ZrCp(NMe2)3 adsorbed on Si(100)-(2×1), with one NH2 and one H on each dimer, and every NH2 on the same side of the row, undissociated, 0.85 molecules/nm²
functional: r2SCAN+rVV10
remark: not checked against measurements
adsorption energy (negative if bound): -0.77 eV

Cl substituting for Si at the (114)[1-10] symmetric tilt grain boundary in C11b MoSi2, substituting for Si 0.7 Å from the boundary plane, one solute atom per 0.81 nm²
functional: r²SCAN
remark: not checked against measurements
segregation energy from a substitutional site in bulk MoSi2 (negative if bound): -1.10 eV

amorphous form of InGaZnO4, O atom (bonded to 1 In and 3 Zn; 2.65 Å from the defect) at interstitial H (charge -1; as a hydroxyl; nearest metals Zn at 2.4 Å, Ga at 2.4 Å, Zn at 2.5 Å, In at 2.7 Å and In at 2.8 Å)
functional: HSE06 on r2SCAN geometries
remark: such values missed their lab check; a learned potential made the glass; metals trap two of the electrons, and in HSE06 such forms are almost never as stable as charge +1
quadrupole coupling C_Q of ¹⁷O: 2.08 MHz

near-interfacial C-site Si in the SiO2/4H-SiC(11-20) system, 4H-SiC region, 3.7 Å from interface no. 2, 4 Si in the site's first coordination shell
functional: HSE06
remark: one site in one model; a metastable level; includes a wider rearrangement of the stack; not converged with the cell's size; this method missed its lab check; includes rebonding
vertical level above valence band of 4H-SiC (charge 0 to +1): 0.05 eV
relaxation energy after the vertical transition (charge 0 to +1): 1.00 eV
mass-weighted displacement ΔQ between the charge states (+1/0): 16.4 amu^½ Å